Computed values

Task: estimate the r²SCAN+rVV10 result for ZnSnSbAs in Cc, no. 9.
Answer: VB1–VB2 splitting 0.04 eV

Q: What does r2SCAN give for LiInTeS4 in Imma, no. 74?
A: The VB1–VB2 splitting is 0.15 eV.

Q: What does r2SCAN give for Ce2MgN2Se2 in C2/m, no. 12?
A: The VB1–VB2 splitting is 0.16 eV.

Q: What does r2SCAN give for Cs2GeO3 in P21/c, no. 14?
A: The VB1–VB2 splitting is 0.00 eV.

Q: What does r²SCAN+rVV10 give for Sr2ZnSe3 in Pnma, no. 62?
A: The VB1–VB2 splitting is 0.00 eV.

Task: estimate the r²SCAN+rVV10 result for SiOF2 in P21, no. 4.
Answer: VB1–VB2 splitting 0.00 eV

Q: What does r2SCAN give for ordered CuGaTe0.5Se1.5 in C2, no. 5?
A: The VB1–VB2 splitting is 0.02 eV.

Task: estimate the r²SCAN+rVV10 result for C11H10N2 in P-1, no. 2.
Answer: VB1–VB2 splitting 0.06 eV